Computed values

Task: estimate the RPBE on r2SCAN+rVV10 geometries result for one K atom on free-standing graphene with a divacancy whose 4 rim atoms each carry one H (remark: the same calculation in r2SCAN+rVV10 missed its lab check).
Answer: binding energy at the most stable site, relative to the free atom (positive = bound) 0.99 eV, energy at the top of the pass-through barrier, relative to the atom far from the sheet 3.29 eV, energy of the lowest-energy site referenced to the adatom on the pristine sheet -0.11 eV and energy of the penetration transition state referenced to the adatom on the pristine sheet 4.17 eV

Task: estimate the PBEsol on rescaled r2SCAN geometries result for the Zr_Cu + O_i defect complex in copper (Fm-3m, no. 225) (108-site cell, d_pair = 1.97 Å, 4 host neighbors in common, CN(O–Cu) = 5) (remark: not checked against measurements).
Answer: E_bind (> 0 attractive, < 0 repulsive) 1.131 eV

Q: What does HSE06+rVV10 on r2SCAN+rVV10 geometries give for 1H-WS2 monolayer, free-standing, with two side-by-side S vacancies in the upper S plane and one Ni atom (remark: the same calculation in r2SCAN+rVV10 missed its lab check)?
A: The binding energy at the most stable site, relative to the free atom (positive = bound) is 3.52 eV, the energy at the top of the pass-through barrier, relative to the atom far from the sheet is 0.66 eV, the energy of the lowest-energy site referenced to the adatom on the pristine sheet is -1.44 eV and the energy of the penetration transition state referenced to the adatom on the pristine sheet is 2.74 eV.

Q: What does r2SCAN+rVV10 give for a lone W atom on a free-standing graphene sheet with a 555777-type double vacancy (remark: this method missed its lab check)?
A: The binding energy at the most stable site, relative to the free atom (positive = bound) is 2.97 eV, the energy at the top of the pass-through barrier, relative to the atom far from the sheet is -0.35 eV, the E_f at the lowest-energy site (μ_W = bulk W) is 5.39 eV, the E_f of the penetration transition state (μ_W = bulk W) is 8.01 eV, the energy of the lowest-energy site referenced to the adatom on the pristine sheet is -2.38 eV and the energy of the penetration transition state referenced to the adatom on the pristine sheet is 0.24 eV.

Q: What does r2SCAN+rVV10 give for one W atom on free-standing monolayer h-BN with a single B vacancy, at 4% biaxial tension (remark: this method missed its lab check)?
A: The binding energy at the most stable site, relative to the free atom (positive = bound) is 10.71 eV, the energy at the top of the pass-through barrier, relative to the atom far from the sheet is -10.03 eV, the E_f at the lowest-energy site (μ_W = bulk W) is -2.35 eV, the E_f of the penetration transition state (μ_W = bulk W) is -1.67 eV, the energy of the lowest-energy site referenced to the adatom on the pristine sheet is -10.29 eV and the energy of the penetration transition state referenced to the adatom on the pristine sheet is -9.61 eV.

Q: What does rev-vdW-DF2 on r2SCAN+rVV10 geometries give for one yttrium atom on a suspended hexagonal BN single layer with one nitrogen monovacancy (remark: the same calculation in r2SCAN+rVV10 missed its lab check)?
A: The binding energy at the most stable site, relative to the free atom (positive = bound) is 2.43 eV and the energy of the lowest-energy site referenced to the adatom on the pristine sheet is -1.86 eV.

Task: estimate the RPBE on r2SCAN+rVV10 geometries result for one V atom on free-standing graphene with a trivacancy (remark: the same calculation in r2SCAN+rVV10 missed its lab check).
Answer: binding energy at the most stable site, relative to the free atom (positive = bound) 6.68 eV and energy of the lowest-energy site referenced to the adatom on the pristine sheet -6.03 eV

Task: estimate the DFT-r2SCAN result for the substitutional Ti-Ti pair on Al sites in nickel monoaluminide (Pm-3m, no. 221) (CsCl-type structure, 108-site supercell, pair separation 2.95 Å, lattice-site separation 2.86 Å, 4 shared host neighbors) (remark: not checked against measurements).
Answer: E_bind (> 0 attractive, < 0 repulsive) -0.201 eV

Q: What does RPBE on r2SCAN+rVV10 geometries give for one Mo atom on free-standing monolayer 1H-MoS2 with Nb in place of one Mo (remark: the same calculation in r2SCAN+rVV10 missed its lab check; a lower state that displaces an atom of the sheet isn't counted)?
A: The binding energy at the most stable site, relative to the free atom (positive = bound) is 2.28 eV and the energy of the lowest-energy site referenced to the adatom on the pristine sheet is -1.46 eV.

Task: estimate the DFT-r2SCAN result for the Al_Ru + H_i defect complex in elemental ruthenium (P6_3/mmc, no. 194) (96-site cell, d_pair = 3.28 Å, 3 host neighbors in common, CN(H–Ru) = 6) (remark: not checked against measurements).
Answer: E_bind (> 0 attractive, < 0 repulsive) 0.063 eV

Q: What does rev-vdW-DF2 on r2SCAN+rVV10 geometries give for one Mg atom on free-standing monolayer h-BN with a single B vacancy whose 3 rim atoms are replaced by O (remark: the same calculation in r2SCAN+rVV10 missed its lab check)?
A: The binding energy at the most stable site, relative to the free atom (positive = bound) is 0.17 eV, the energy at the top of the pass-through barrier, relative to the atom far from the sheet is 2.53 eV, the energy of the lowest-energy site referenced to the adatom on the pristine sheet is -0.02 eV and the energy of the penetration transition state referenced to the adatom on the pristine sheet is 2.68 eV.

Task: estimate the r2SCAN+rVV10 result for one nickel atom on an unsupported 1H-phase MoTe2 monolayer with one tellurium vacancy on the upper side (remark: this method missed its lab check).
Answer: binding energy at the most stable site, relative to the free atom (positive = bound) 4.42 eV, energy at the top of the pass-through barrier, relative to the atom far from the sheet -3.66 eV, E_f at the lowest-energy site (μ_Ni = bulk Ni) 0.43 eV and E_f of the penetration transition state (μ_Ni = bulk Ni) 1.19 eV

Q: What does HSE06+rVV10 on r2SCAN+rVV10 geometries give for one Cu atom on free-standing graphene with a trivacancy (remark: the same calculation in r2SCAN+rVV10 missed its lab check)?
A: The binding energy at the most stable site, relative to the free atom (positive = bound) is 5.08 eV and the energy of the lowest-energy site referenced to the adatom on the pristine sheet is -4.83 eV.

Task: estimate the RPBE on rescaled r2SCAN geometries result for the C_i–C_i defect pair in iridium (Fm-3m, no. 225) (supercell of 108 sites, d(C–C) = 4.71 Å, no host neighbors in common, CN(C–Ir) = 6 each) (remark: not checked against measurements; may not be converged with the k-mesh).
Answer: E_bind (> 0 attractive, < 0 repulsive) -0.034 eV

Q: What does rev-vdW-DF2 on r2SCAN+rVV10 geometries give for one copper atom on an unsupported 1H-WS2 monolayer with a pair of sulfur vacancies stacked directly above one another in the two faces (remark: the same calculation in r2SCAN+rVV10 missed its lab check)?
A: The binding energy at the most stable site, relative to the free atom (positive = bound) is 2.50 eV, the energy at the top of the pass-through barrier, relative to the atom far from the sheet is 1.03 eV, the energy of the lowest-energy site referenced to the adatom on the pristine sheet is -1.40 eV and the energy of the penetration transition state referenced to the adatom on the pristine sheet is 2.14 eV.

Q: What does r2SCAN+rVV10 give for one Ir atom on free-standing monolayer GaS with one S vacancy in the upper face (remark: this method missed its lab check)?
A: The binding energy at the most stable site, relative to the free atom (positive = bound) is 7.74 eV, the E_f at the lowest-energy site (μ_Ir = bulk Ir) is -0.16 eV and the energy of the lowest-energy site referenced to the adatom on the pristine sheet is -4.47 eV.

Task: estimate the rev-vdW-DF2 on r2SCAN+rVV10 geometries result for one Ir atom on an ideal, vacancy-free GaSe ML membrane (freestanding) (remark: the same calculation in r2SCAN+rVV10 missed its lab check).
Answer: binding energy at the most stable site, relative to the free atom (positive = bound) 5.93 eV

Q: What does DFT-r2SCAN give for the Mo_Al + O_i defect complex in copper dialuminide (I4/mcm, no. 140) (θ-phase supercell with 96 lattice sites) (remark: not checked against measurements; the interaction reaches far, so further shells and periodic images may matter)?
A: The Eb of the most stable configuration found (Eb > 0 for attraction) is 0.259 eV.

Q: What does RPBE on rev-vdW-DF2 geometries give for single Al atom on freestanding pristine monolayer TaS2 in the 1H phase (remark: the same calculation in r2SCAN+rVV10 missed its lab check)?
A: The binding energy at the most stable site, relative to the free atom (positive = bound) is 2.91 eV and the energy at the top of the pass-through barrier, relative to the atom far from the sheet is 0.21 eV.

Task: estimate the r2SCAN+rVV10 result for one Ag atom on free-standing graphene with a four-atom hole (one C and its three neighbours) (remark: this method missed its lab check).
Answer: binding energy at the most stable site, relative to the free atom (positive = bound) 1.25 eV, energy at the top of the pass-through barrier, relative to the atom far from the sheet -1.17 eV, E_f at the lowest-energy site (μ_Ag = bulk Ag) 1.91 eV, E_f of the penetration transition state (μ_Ag = bulk Ag) 1.99 eV, energy of the lowest-energy site referenced to the adatom on the pristine sheet -0.98 eV and energy of the penetration transition state referenced to the adatom on the pristine sheet -0.89 eV

Q: What does rev-vdW-DF2 on r2SCAN+rVV10 geometries give for an individual Si atom on a suspended single-layer h-BN membrane with an isolated nitrogen monovacancy (the relaxed defect's two sides differ, and one is called the upper) (remark: barely checked against measurements)?
A: The binding energy at the most stable site (relative to the free atom, positive if bound) is 4.68 eV and the energy relative to an adatom on the pristine sheet (at its deepest site) is -3.91 eV.

Task: estimate the r2SCAN+rVV10 result for isolated Zn atom on substrate-free 1T-TiS2 single layer with a cross-layer S vacancy pair on nearest-neighbour top and bottom sites (remark: this method missed its lab check; the empty opening is metastable).
Answer: binding energy at the most stable site, relative to the free atom (positive = bound) 1.14 eV, energy at the top of the pass-through barrier, relative to the atom far from the sheet -0.19 eV, E_f at the lowest-energy site (μ_Zn = bulk Zn) 0.55 eV, E_f of the penetration transition state (μ_Zn = bulk Zn) 1.50 eV, energy of the lowest-energy site referenced to the adatom on the pristine sheet 0.00 eV and energy of the penetration transition state referenced to the adatom on the pristine sheet 0.95 eV

Q: What does HSE06+rVV10 on r2SCAN+rVV10 geometries give for isolated Li atom on substrate-free 1T-PtS2 single layer with a cross-layer S vacancy pair on nearest-neighbour top and bottom sites (remark: the same calculation in r2SCAN+rVV10 missed its lab check; the empty opening is metastable)?
A: The binding energy at the most stable site, relative to the free atom (positive = bound) is 3.32 eV, the energy at the top of the pass-through barrier, relative to the atom far from the sheet is -1.72 eV, the energy of the lowest-energy site referenced to the adatom on the pristine sheet is -1.22 eV and the energy of the penetration transition state referenced to the adatom on the pristine sheet is 0.38 eV.

Q: What does rev-vdW-DF2 on r2SCAN+rVV10 geometries give for one Ru atom on free-standing single-layer 1H-MoS2 with 2 S vacancies at nearest separation across the two faces, at +4% (tensile) biaxial strain (remark: the same calculation in r2SCAN+rVV10 missed its lab check)?
A: The binding energy at the most stable site, relative to the free atom (positive = bound) is 6.08 eV, the energy at the top of the pass-through barrier, relative to the atom far from the sheet is -5.13 eV, the energy of the lowest-energy site referenced to the adatom on the pristine sheet is -2.68 eV and the energy of the penetration transition state referenced to the adatom on the pristine sheet is -1.72 eV.